Computed values

YAl3N4 (No. 8), P-for-Al substitution (PAl), ordered alloy, Wyckoff position 2a, coordinated by 4 N at an average distance of 1.96 Å | DFT (r2SCAN) (remark: a lower state may be missing; this charge state isn't settled) | P local moment for q = -3 (PAW sphere) 0.28 Bohr magnetons